First-principles data

crystal	symmetry	system	theory	remark	formation enthalpy [eV per atom]
A15 Nb3Pt	-	-	LDA	doubtful: it includes the strain energy of another functional's geometry	-0.40
TaVPd	P4mm, no. 99	(1+1) SL	GGA-PBEsol	-	-0.20